## WBi2YO8 [Cmmm]
r²SCAN results
formation energy: -2.07 eV/atom

## Fe4Ni7Pt [P-1]
r²SCAN results
formation energy: -0.09 eV/atom

## KNaNbOF5 [P4/nmm]
r²SCAN results
formation energy: -3.24 eV/atom

## Sn4InS5 [I4/m]
r²SCAN results
formation energy: -0.41 eV/atom